First-principles data

We ran r2SCAN+rVV10 on the reaction O-Ta(NMe2)4* + NH2 → O-Ta(NMe2)3(NMeCH2)* + NH3 (hydrogen abstraction by a radical; following O-H* + Ta(NMe2)5 → O-Ta(NMe2)4* + HNMe2; the grafted Ta is bonded to one O of the surface) on α-cristobalite SiO2(101) with 4.9 single silanols per nm² (1.63 nm² cell) and found that its ZPE correction to the activation energy relative to the adsorbed state is -0.01 eV, its zero-point correction to ETS − E(separated reactants) is 0.02 eV and its ΔZPE (separated reactants → separated products) is 0.05 eV.
When the etch step (*Ge)SiBr3 + HF(g) → *GeH + SiBr3F(g) (HF breaking the last Si-Ge back bond) on Ge(111), with one H on each top Ge atom (1.25 nm² cell) is calculated with r2SCAN+rVV10, the zero-point energy correction to the barrier relative to the adsorbed reactant is -0.13 eV, the zero-point energy difference, transition state minus isolated reactants is -0.09 eV, the ZPE correction to the reactant adsorption energy is 0.04 eV and the ΔZPE of reaction (isolated reactants to isolated products) is 0.01 eV.
We ran r2SCAN+rVV10 on the etch step *CoCl + *Cl → CoCl2(g) (the Co is an adatom, and takes Cl from the terrace) on Co(0001) whose terrace holds 4.8 Cl atoms per nm² (0.84 nm² cell) (remark: the saddle may be that of another motion) and found that its ΔE_ZPE for the activation barrier is -0.01 eV.